DFT results

| Compound | Symmetry | Method | Result |
|---|---|---|---|
| Y2Ge2Bi | P4/mbm | r2SCAN | plasma frequency ωp 3.74 eV; r.m.s. Fermi speed 5.31 ×10⁵ m/s; ρλ 20.1 ×10⁻¹⁶ Ω m²; smallest principal plasma frequency 3.32 eV; maximum Drude plasma frequency 4.47 eV; ρλ along the most favorable axis 16.0 ×10⁻¹⁶ Ω m² |
| Ba2CuGa | P21/m | r2SCAN | Ba-5d N(EF) per eV per Ba atom 0.67; Cu-3d N(EF) per eV per Cu atom 0.081; Ga-4s N(EF) per eV per Ga atom 0.024; Ga-4p N(EF) per eV per Ga atom 0.61 |
| VMn₂Ru | F-43m, #216 | r2SCAN | optical reflectivity R at 450 nm 56 %; optical reflectivity R at 550 nm 58 %; optical reflectivity R at 633 nm 55 %; optical reflectivity R at 650 nm 54 % |
| C10H15AuClOP | P-1 | r2SCAN + SOC | valence-band spin splitting 0.00 meV; coefficient α of the SOC-induced valence-band spin splitting 0.00 eV Å; conduction-band spin splitting 0.00 meV; linear spin-splitting coefficient of the conduction band 0.00 eV Å |